Computed values

a single Ir adatom at a B-type step on Ir(111) with 50% Mg in the edge row, at every other site was studied in DFT (PBEsol) (remark: the adatom is metastable, as it's lower once it enters or rearranges the surface; the added element's arrangement is assumed), where its ΔE(terrace → step foot) equals -1.086 eV.
Within DFT (PBEsol), a single tungsten adatom at the B-type step edge, with its triangular microfacet, on rhodium (111) (remark: the adatom is metastable, as it's lower once it enters or rearranges the surface) is found to have a ΔE(terrace → step foot) of -1.137 eV.
Co adatom at a close-packed Cu(100) step was studied in r2SCAN+rVV10, where its ΔE(terrace → step foot) equals -0.521 eV.
Within DFT (PBEsol), W adatom at a close-packed Mo(110) step is found to have a ΔE(terrace → step foot) of -0.735 eV.